amorphous InGaZnO4, Zn atom (bonded to 3 O; to 4 O without the defect; 1.85 Å from the defect) at an O vacancy (charge 0; the missing O was bonded to 1 In and 2 Zn; nearest metals Zn at 1.9 Å, In at 1.9 Å, Zn at 2.3 Å, Ga at 2.8 Å and Ga at 3.0 Å)
functional: DFT (r2SCAN)
remark: such values missed their lab check; a learned potential made the glass
quadrupole coupling C_Q of ⁶⁷Zn: 22.3 MHz
field-gradient asymmetry η: 0.78

substitutional Al on Co sites at the CoAl(110)/3C-SiC(111) interface (Si-terminated SiC), substituting on the most compressed Co site, one antisite atom per 0.90 nm², matched at 8:11 surface cells, rotated by 12.4°, SiC strained by 3.1% and -3.3%
functional: DFT (r2SCAN)
remark: not checked against measurements; an idealized interface, with no sites tried inside the SiC; the host has moments that may be an artifact; may not be fully relaxed; the interface was relaxed in a higher electronic state
segregation energy from a substitutional site in bulk CoAl (negative if bound): -0.15 eV